{"formula": "HfTi5N6", "sg": "No. 12", "xc": "vdW-DF-C09", "density of states within about 0.4 eV of the Fermi level [states/eV per atom]": 0.397}